We ran RPBE//rev-vdW-DF2 on the reaction Mo((CH3)3CN)2(N(CH3)2)2* → Mo((CH3)3CN)(N(CH3)2)2* + (CH3)3CN* on Mo(110) precovered with 9.1 NH per nm² (1.75 nm² cell) (remark: it may split as it lands; the layer rearranges into a higher form than its reference, and a lower one may exist; the reactant is unbound in this method, so this means little) and found that its activation energy (E_a) relative to the adsorbed reactant state is 4.82 eV.
When beta-BiPd (r2SCAN cell and atomic positions, with c > a > b) is calculated with LAK + Boltzmann transport with a constant mean free path (remark: the same calculation in r2SCAN missed its lab check), the apparent carrier concentration from the magnitude of the mean Hall coefficient at 295 K is 5.37 ×10²² cm⁻³ and the ratio of Hall mobility to mean free path (in nm) at 295 K is 0.787 cm2/V·s.
We ran ωB97M-V//ωB97X-D3(BJ) on the dissociation of gaseous (CF3CO)2O into CF3C(O)OCO and CF3 (parent molecule: trifluoroacetic anhydride) (remark: not checked against measurements) and found that its 0 K bond dissociation energy is 3.84 eV.
We ran r²SCAN on Cl on C's site in C [Fd-3m] (in its lowest form at each charge) (remark: the spin is unsure) and found that its Ω_rel at q = 0 is 12.2 Å³, its (dE_f/dε_∥)_min over orientations, (001) biaxial strain, tension positive, q = 0 is -663 meV/%, its largest (most positive or least negative) strain derivative of the formation energy among defect orientations, (001) biaxial tension, q = 0 is -586 meV/%, its rate of change of the formation energy with uniaxial-stress tensile strain along [110], q = 0, lowest value over orientations is -399 meV/% and its dE_f/dε for uniaxial stress ∥ [110] (ε > 0 in tension, q = 0, max. over orientations) is -256 meV/%.
When a surface Si atom (bonded to 2 Si, and to 2 O of the adsorbate; 0.5 Å above the adsorbate-free surface's top heavy atom) beside intact adsorbed RuO4 on Si(111), with one H on each top Si atom (coverage 0.87 per nm²) is calculated with PBEsol ΔSCF on r2SCAN+rVV10 geometries (remark: its lab check passed, but had no case like this; at best metastable, as a reacted form is lower; a bond of the surface opens), the E_B(Si 2p3/2) (adsorbate-free surface E_vac = 0, calibrated to one experimental line) is 105.26 eV and the ΔBE(Si 2p3/2) vs. the substrate peak is 1.14 eV.
We ran r2SCAN+rVV10 on orthorhombic Hf0.5Zr0.5O2 (Pbcn, nonpolar) doped with 3.12 cation% Al and 1.56 anion% F (relaxed lattice parameters and positions (zero stress), one Zr16Hf15AlO63F SQS, no configurational averaging) and found that its effective coordination of Al atoms is 5.9, its d_mean(Al), bond length is 1.935 Å, its effective coordination of Hf atoms is 5.8, its d_mean(Hf), bond length is 2.079 Å, its effective coordination of Zr atoms is 5.8 and its d_mean(Zr), bond length is 2.094 Å.
We ran rev-vdW-DF2 on *CH3C(CH2)OH → *CH3C(CH)OH + *H on CoSi2(111) (Si-terminated) (remark: this method missed its lab check) and found that its activation energy (E_a) relative to the adsorbed reactant state is 0.50 eV and its E_TS − E(gas-phase reactant) is -0.31 eV.
We ran CCSD(T)//ωB97X-D3(BJ) on the gas-phase EI fragmentation NiCl2(NH3) + e⁻ → [NiCl(NH3)]⁺ + Cl + 2e⁻ (remark: not checked against measurements) and found that its 0 K thermochemical threshold energy is 11.19 eV.
We ran rev-vdW-DF2 on r2SCAN+rVV10 geometries on the reaction B-O + HCl → B-Cl + H-O of one molecule with one B-O bond in BPSG with an atomic ratio B:P:Si = 3:2:14 (modeled as Si28B6P4O75) (single site picked for low TS energy, d(B–O) = 1.37 Å, attacked B coordination 3 O, leaving O coordination 1 B + 1 Si, ∠B–O–Si = 118°) (remark: the same calculation in r2SCAN+rVV10 missed its lab check on reaction energies; the glass is a bond-switching model; the attacked bond doesn't fully break) and found that its ΔE_r with respect to the isolated gas molecule and the empty glass host (exothermic if < 0) is 0.45 eV.
We ran optB88-vdW//PBE0-D3(BJ) on the gas-phase reaction Al(CH3)2Cp → Al(CH3)Cp + CH3 (remark: not checked against measurements) and found that its heat of reaction, ΔH, at 298 K is 303.2 kJ mol⁻¹.
We ran HSE06 on r2SCAN geometries on an In atom (bonded to 5 O at 2.09 to 2.29 Å) in amorphous phase of In-Ga-Zn-O with 4:2:3 cation stoichiometry (melt-quench model no. 1, without defects) (remark: such values missed their lab check, which had only other elements; a learned potential made the glass; the sign means little, as η is near 1) and found that its C_Q(¹¹⁵In) is 81 MHz.
When 4H-SiC (P63mc) with Te on 1.56% of the Si sites (7.6×10²⁰ cm⁻³) (periodic array of neutral dopants, site beside 4 C (hexagonal), at the undoped r2SCAN lattice, site symmetry 3m, no spin-orbit coupling) is calculated with HSE06 on r2SCAN geometries (remark: not checked against measurements; another form is close in energy, and other methods may prefer it), the conduction-band velocity normalised to the undoped value, after correction for supercell folding, at the energy to which one electron per dopant would fill the band is 0.97, the conduction-band spectral weight after unfolding, at the energy one electron per impurity atom would reach is 79 %, the site-projected CB weight on Te (at the filling level for 1 electron/dopant) is 4.7 % and the projected weight of the undoped conduction band on the atom to be replaced, at the level one electron per dopant would reach is 1.1 %.
We ran RPBE on a supported Ir_6 cluster on bare RuAl(110) (minimum-energy configuration found, non-reacted with the surface) (remark: the same calculation in r2SCAN+rVV10 missed its lab check; a larger cell may hold a lower, longer shape) and found that its binding energy per atom relative to isolated adatoms (positive = bound) is 0.65 eV, its detachment energy of one atom to an isolated adatom is 1.13 eV, its energy per atom relative to the bulk metal is 0.57 eV, its mean adsorption energy per atom relative to free atoms (positive = exothermic) is 5.96 eV, its energy to split into supported clusters of 4 and 2 atoms is 1.19 eV and its energy to split into supported clusters of 3 and 3 atoms is 1.36 eV.
We ran transition-state theory on ωB97M-V//PBE0-D3(BJ) on the gas-phase reaction TiH(NEtMe)3 → Ti(NEtMe)2 + HNEtMe (remark: not checked against measurements; the saddle lies below the separated products; unsure, as CCSD(T) disagrees; the program warned about an electronic state; the products need a change of spin) and found that its log10 of the high-pressure-limit unimolecular rate constant k∞ in s⁻¹ at 200 °C is -8.5, its log10 of the high-pressure-limit unimolecular rate constant k∞ in s⁻¹ at 300 °C is -4.6 and its log10 of the high-pressure-limit unimolecular rate constant k∞ in s⁻¹ at 400 °C is -1.9.
We ran r2SCAN+rVV10 on SiMe3F adsorbed on bare α-Al2O3(0001) (coverage 0.73 per nm², reacted: split into SiC2H6F (on Al and O) and CH3 (on Al), 1 Si-C bond opened) (remark: not checked against measurements; other products may be lower) and found that its adsorption energy of the reacted state relative to the gas-phase molecule (negative if exothermic) is -1.64 eV.
We ran HSE06 ΔSCF on r2SCAN+rVV10 geometries on a C atom (in C2H5S; bonded to 3 H and C) of the adsorbed product of the step OH* + EtSH → SEt* + H2O on La2O3(0001) (hexagonal, hydroxylated, 10.0 OH/nm²) (coverage = 0.83/nm2) (remark: its lab check passed, but had no case like this; one of several forms of this termination; the surface is metastable, as it has a lower form; the product may have lower forms; a little less sure, as it converged slowly) and found that its E_B(C 1s) (adsorbate-free surface E_vac = 0, calibrated to one experimental line) is 289.29 eV.
We ran rev-vdW-DF2 on CF3C(O)O adsorbed on the Ru (0001) facet and found that its minimum adsorbate–surface O–Ru distance is 2.11 Å, its r(O–C) within the adsorbate is 1.26 Å, its carbon–carbon bond length in the adsorbate is 1.55 Å and its d_max(C-F) within the adsorbate is 1.36 Å.
We ran r2SCAN+rVV10 on ZrO2:Ge (Pca2₁, Ge on 6.25% of cation sites) ((111) layer under equibiaxial strain of -1%, one Zr30Ge2O64 special quasi-random cell, domain-wall-free switching through Pbcm with oxygen displaced across the cation layers) and found that its mean anion–cation relative displacement is 0.780 Å and its path-averaged Z* per anion is -2.03 e.
When SbCl3 adsorbed on hydroxylated α-cristobalite SiO2(101) with 4.9 single Si–OH groups per nm² (molecular adsorption, coverage 0.61 nm⁻²) is calculated with r2SCAN+rVV10 (remark: this method missed its lab check), the adsorption energy (negative if bound) is -0.68 eV.
We ran DD-PBE0 on interstitial H in amorphous In-Ga oxide (In:Ga = 1:1) (180-atom sample no. 5) (remark: a learned potential made the glass; the activation energy is too high, to judge by measurements) and found that its percolation barrier for migration, referenced to the deepest site, charge +1 is 1.50 eV.
When the gas-phase dissociative ionization e⁻ + InMe(OiPr) → In(OiPr) + CH3⁺ + 2 e⁻ is calculated with PBE0-D3(BJ)//ωB97X-D3(BJ) (remark: not checked against measurements), the 0 K thermochemical threshold energy is 10.68 eV.
When an O atom (bonded to 1 Ga and 2 Zn; 1.73 Å from the defect) at interstitial H (charge +1; as a hydroxyl; nearest metals Ga at 2.3 Å, Zn at 2.4 Å, Zn at 2.5 Å, Ga at 2.6 Å and Zn at 3.2 Å) in amorphous InGaZnO4 (cooled at 3 K/ps) is calculated with HSE06 on r2SCAN geometries (remark: such values missed their lab check; a learned potential made the glass), the NQCC C_Q for ¹⁷O is 4.49 MHz.
We ran r²SCAN on the Ge–O complex (GeGa–ON) in GaN (most stable geometry for each charge state) (remark: not checked against measurements) and found that its lowest principal elastic dipole moment at charge 0 (positive sign: defect expands the lattice) is 1.6 eV, its second-largest principal component of the elastic dipole tensor for charge state 0 (positive if the defect expands the lattice) is 2.5 eV and its largest principal value of the elastic dipole tensor in charge state 0 (positive for lattice expansion) is 13.0 eV.
We ran scalar-relativistic CCSD(T) on an isolated neutral Be–Lu atom pair (lowest state found, E(AB) − E(A) − E(B)) (remark: not checked against measurements) and found that its interaction energy at a separation of 0.45 Å is 624.9 eV, its interaction energy at a separation of 0.5 Å is 455.1 eV, its interaction energy at a separation of 0.6 Å is 257.3 eV, its interaction energy at a separation of 0.7 Å is 155.6 eV, its interaction energy at a separation of 0.8 Å is 97.34 eV and its interaction energy at a separation of 0.9 Å is 61.64 eV.
When the gas-phase dissociative ionization e⁻ + Ti(OEt) → Ti + OEt⁺ (rearranged) + 2 e⁻ is calculated with ωB97M-V//ωB97X-D3(BJ) (remark: not checked against measurements; a ground state's spin is unsure), the 0 K thermochemical threshold energy is 10.05 eV.
When the elementary step *TiI2 → *TiI + *I on the Si/Ti-terminated (131) facet of TiSi2 (C54 structure, a < b < c) is calculated with RPBE//rev-vdW-DF2 (remark: this method puts whole depositions too far uphill), the reaction energy with each species adsorbed separately is 0.63 eV.
We ran r2SCAN-D4//ωB97X-D3(BJ) on the electron-induced dipolar dissociation of gaseous AlH(SH) into AlH⁺ and SH⁻ (remark: not checked against measurements) and found that its 0 K thermochemical threshold energy is 8.74 eV.
We ran rev-vdW-DF2 on the band of the rock of CH2 bonded to C and N (mixed with the rock of CH3 bonded to C; the lower in wavenumber of 2 such; 2 modes per cell) at the reacting site after the step Ge-H* + Hf(NEtMe)4 → Ge-Hf(NEtMe)3* + HNEtMe on Ge(100)-(2×1):H with one H bonded to each Ge of every dimer (cell covering 1.3 square nanometres) (remark: the product may have lower forms) and found that its mean harmonic wavenumber weighted by IR intensity is 780 cm⁻¹.
We ran scalar-relativistic LDA on an isolated neutral Cs–Re atom pair (lowest state found, E(AB) − E(A) − E(B)) (remark: not checked against measurements; lacks spin-orbit coupling, which matters here) and found that its interaction energy at a separation of 1.2 Å is 134.7 eV, its interaction energy at a separation of 1.3 Å is 87.93 eV, its interaction energy at a separation of 1.4 Å is 57.43 eV, its interaction energy at a separation of 1.5 Å is 37.60 eV, its interaction energy at a separation of 1.6 Å is 24.26 eV and its interaction energy at a separation of 1.8 Å is 9.174 eV.
We ran ωB97X-D3(BJ) on gaseous InCl(OH2)⁺ (doublet, cation of: aquachloroindium) and found that its ZPE is 0.686 eV, its lowest harmonic vibrational wavenumber is 83 cm⁻¹ and its ω_max (harmonic) is 3863 cm⁻¹.
When WAs2 [C2/m] (r2SCAN structure, axes b < c < a) is calculated with LAK + Boltzmann transport with a constant mean free path (remark: the same calculation in r2SCAN missed its lab check; a component's sign depends on the scattering that is assumed; so anisotropic that a polycrystal's value can lie far from the mean), the orientationally averaged weak-field ordinary Hall coefficient at 295 K is -1.29 ×10⁻¹⁰ m³/C.
We ran LAK on r2SCAN geometries on an O atom (bonded to 3 In; to 4 In without the defect; 3.12 Å from the defect) at an O vacancy holding one H (charge +1; as H on metal; the missing O was bonded to 4 In; nearest metals In at 2.1 Å, In at 2.2 Å, In at 2.6 Å, In at 3.0 Å and In at 3.5 Å) in amorphous In-Zn mixed oxide with a molar In-to-Zn ratio of 2:1 (remark: such values missed their lab check; a learned potential made the glass; the sign means little, as η is near 1) and found that its NQCC C_Q for ¹⁷O is -2.71 MHz.